{"formula": "cubic Ta3Sn", "sg": "Pm-3n, no. 223", "xc": "DFT-r2SCAN", "relative excess of the density of states just below the Fermi level over that just above [%]": 31, "smaller of the densities of states just below and just above the Fermi level [per eV per atom]": 0.71}